DFT results

delafossite PdCoO2 [R-3m] by LDA -> DOS within ~0.4 eV of EF 0.427 states/eV per atom
TaMo [Pm-3m, No. 221], Hf atom occupying a Ta lattice site, sublattice concentration 1/16 by PBEsol -> DOS within ~0.4 eV of EF 0.726 states/eV per atom
Ba2LaCu3O7 [Pmmm, No. 47], S atom occupying an O lattice site (site 4 of 4), sublattice concentration 1/14 by PBE (remark: doubtful) -> DOS within ~0.4 eV of EF 0.374 states/eV per atom
ordered Ge1.5Si1.5C [P3m1, No. 156] by PBE+D3 -> DOS within ~0.4 eV of EF 0.123 states/eV per atom
C54 TiSi2, neutral Si-on-Ti antisite defect, biaxial ε∥ = -3% on (010), 36 atoms/cell by r2SCAN -> DOS within ~0.4 eV of EF 0.352 states/eV per atom
TaSi4C5 [P3m1, No. 156] by PBE -> DOS within ~0.4 eV of EF 0.214 states/eV per atom
Hf2TiC3 [P-3m1, No. 164] by PBE -> DOS within ~0.4 eV of EF 0.144 states/eV per atom
Au2GaSn2Bi [P-4m2] by RPBE+SOC (remark: doubtful) -> DOS within ~0.4 eV of EF 0.509 states/eV per atom